Simulation summary

La₂Si₃O₉ (P1̄, triclinic) (element: O, site: O2) was studied in BSE on r2SCAN, where its depth of the O K edge's first peak under the conduction band by the Bethe-Salpeter equation equals 0.5 eV and its linear dichroism of the O K edge equals 2.15 Mb.